Simulation summary

Q: What does r2SCAN give for TiV5Al2C4 (P3m1)?
A: The density of states within about 0.4 eV of the Fermi level is 0.430 states/eV per atom.

Task: estimate the HISS result for orthorhombic InGeGaTe3 (Fmm2).
Answer: density of states within about 0.4 eV of the Fermi level 0.266 states/eV per atom

Task: estimate the optB88-vdW result for tetragonal Pd2NbTi3 (P4/mmm).
Answer: density of states within about 0.4 eV of the Fermi level 1.302 states/eV per atom

Q: What does TPSS give for orthorhombic WTiGe2Si2 (F222)?
A: The density of states within about 0.4 eV of the Fermi level is 0.350 states/eV per atom.

Q: What does HSE06 give for WAl (I41/amd)?
A: The density of states within about 0.4 eV of the Fermi level is 0.211 states/eV per atom.

Q: What does PBEsol give for TaNbRu3 (Cmcm)?
A: The density of states within about 0.4 eV of the Fermi level is 0.717 states/eV per atom, the shear modulus (Hill average) is 75.14 GPa, the Young's modulus (Hill average) is 205.0 GPa, the highest zone-centre vibration of the computed cell is 247.4 cm⁻¹, the energy of mixing from Ta2Ru3 and Nb2Ru3 in the I4/mmm structure is 0.127 meV/atom and the Poisson's ratio (Hill average) is 0.364.

Task: estimate the HSE03 result for YRhSi (P4/nmm).
Answer: density of states within about 0.4 eV of the Fermi level 0.466 states/eV per atom

Task: estimate the PBEsol result for orthorhombic Nb2CrCN2 (Immm) (biaxially strained by +3% in the (010) plane, cell otherwise fixed).
Answer: density of states within about 0.4 eV of the Fermi level 0.484 states/eV per atom, highest zone-centre vibration of the computed cell 676.6 cm⁻¹, largest spin moment on one atom 2.134 μB, energy relative to the unstrained cell 33.42 meV/atom and mean in-plane stress, positive in tension 15.92 GPa